Simulation summary

Within DFT-PBEsol, a (110)-oriented surface of cubic aluminium nitride (F-43m, no. 216) (4.6-Å-thick slab) is found to have a surface energy of 2.51 J/m2.
Within DFT (LDA), a (110)-oriented surface of ordered InP<sub>0.5</sub>As<sub>0.5</sub> (I-42d, no. 122) (6.3-Å-thick slab) is found to have an ionization energy of 5.14 eV.
A (11-20)-oriented surface of wurtzite boron monophosphide (4.7-Å-thick slab) was studied in PBE+D3(BJ), where its electron affinity equals 5.56 eV.
When WO2 (P21/c) is measured, the formation enthalpy is -2.04 eV/atom (298 K). rutile tungsten(IV) oxide (P4<sub>2</sub>/mnm, no. 136) was studied in DFT-PBE (remark: doubtful: it includes the strain energy of another functional's geometry), where its formation energy equals -1.84 eV/atom.
Within r²SCAN+D4, a (11-20)-oriented surface of Na<sub>3</sub>I<sub>2</sub>Br (P-6m2, no. 187) (8.6-Å-thick slab) is found to have an ionization energy of 6.48 eV.
A (100)-oriented surface of ordered PtGe<sub>0.5</sub>Si<sub>0.5</sub> (Pmn2<sub>1</sub>, no. 31) (7.3-Å-thick slab) was studied in DFT (LDA), where its density of states within about 0.2 eV of the Fermi level equals 0.414 states/eV per atom.
Within DFT-PBEsol, zinc substituting for gallium (Zn<sub>Ga</sub>) in Li<sub>2</sub>IrGa (F-43m, no. 216) (substitution level 1/8) is found to have a substitution energy of 0.92 eV.
In the lab, CuI (F-43m) shows an ionisation energy of 6 eV (photoemission threshold). Within DFT (r2SCAN), the (110) surface of γ-CuI (F-43m) (6.3 Å film) is found to have an ionization energy of 5.04 eV.
Within DFT-PBEsol, neutral lithium at an interstitial site (Li<sub>i</sub>) in ordered Sn<sub>0.5</sub>Ge<sub>0.5</sub>O<sub>2</sub> (Cmmm, no. 65) (24-atom cell, μ<sub>i</sub> = μ<sub>i</sub>(pure element)) is found to have a formation energy of -0.53 eV.
Within DFT (LDA), a (110)-oriented surface of ordered Mg<sub>0.75</sub>Zn<sub>0.25</sub>O (P4/mmm, no. 123) (10.6-Å-thick slab) (remark: doubtful: it includes the strain energy of another functional's geometry) is found to have a surface energy of 1.14 J/m2.
Within DFT (LDA), a (10-10)-oriented surface of 2H-Si<sub>0.5</sub>Ge<sub>0.5</sub> (hydrogen-terminated film, 6.8 Å thick) is found to have a calculated smallest direct gap of 1.086 eV.
A (010)-oriented surface of InGaAsP (Pmc2<sub>1</sub>, no. 26) (14.3-Å-thick slab) was studied in PW91, where its ionization energy equals 4.88 eV.